Calculated properties

PBEsol gives a Si_P center (next to 2 Al and 2 In) in orthorhombic InGaAlP3 (Imm2) (substituted fraction x = 1/15) a calculated widest DOS gap near the Fermi level E_F of 1.187 eV and a calculated energy gap between occupied and unoccupied states of 0.000 eV.

HSE06 gives beta′-molybdenum(VI) oxide (P21/c) a calculated widest DOS gap near the Fermi level E_F of 2.479 eV and a calculated energy gap between occupied and unoccupied states of 2.479 eV. When MoO3 (Pnma) is measured, the band gap is 2.9 eV (direct).

HSEsol predicts that Mn substituting for Fe (site 2 of 2) in SrFe2P4O14 (P-1) (1 in 4) (remark: not the ground state) has a calculated widest DOS gap near the Fermi level E_F of 3.423 eV, a calculated energy gap between occupied and unoccupied states of 3.423 eV, a total spin moment per cell of 19 μB and a highest spin moment of any atom of 4.070 μB.

PBE0 gives rhombohedral IGZO (R3m) a calculated widest DOS gap near the Fermi level E_F of 3.685 eV and a calculated energy gap between occupied and unoccupied states of 3.685 eV. When InGaZnO4 (phase not stated) is measured, the band gap is 3.4 eV.

LDA gives orthorhombic ordered TiSi0.5Ge0.5O4 (Immm) a calculated widest DOS gap near the Fermi level E_F of 1.091 eV and a calculated energy gap between occupied and unoccupied states of 1.091 eV.

PBEsol gives a Ga_Ge center (4-fold site) in rhombohedral ordered Ge2.5Si0.5N4 (R-3m) (substituted fraction x = 1/10) a calculated widest DOS gap near the Fermi level E_F of 2.277 eV and a calculated energy gap between occupied and unoccupied states of 0.000 eV.

PBEsol predicts that a Ge_Al center in hexagonal ordered InGa0.5Al0.5O3 (P-6m2) (substituted fraction x = 1/4) has a calculated widest DOS gap near the Fermi level E_F of 1.536 eV and a calculated energy gap between occupied and unoccupied states of 0.000 eV.

PBEsol predicts that a neutral Se vacancy in Bi2O2Se (I4/mmm) (25-atom cell) has a calculated widest DOS gap near the Fermi level E_F of 0.470 eV and a calculated energy gap between occupied and unoccupied states of 0.000 eV.